According to GGA-PBE, WGe2 [I4/mmm] (-0.5% biaxial strain in the (100) plane) has a lowest optical phonon at the zone centre (negative if imaginary) of 164.0 cm⁻¹.